Calculated properties

According to r2SCAN meta-GGA, an O atom (bonded to 2 In, 1 Ga and 1 Zn; 2.97 Å from the defect) at interstitial H (charge -1; as H on metal; nearest metals Zn at 1.7 Å, Zn at 1.8 Å, In at 3.1 Å, In at 3.4 Å and Zn at 3.7 Å) in amorphous InGaZnO4 of low density (5.24 g/cm³) (remark: not checked against measurements; a learned potential made the glass; the structure isn't a minimum in HSE06; usually not the lowest form at this charge; includes a lasting rearrangement of the glass; without the cell's charged background, about 0.2 eV higher per unit of positive charge; with the core hole its sign may differ) has an initial-state contribution to the O 1s binding energy shift from the average over O atoms in the defect-free film of 0.16 eV and an initial-state ΔBE(O 1s) vs. the same atom without the defect of -0.11 eV.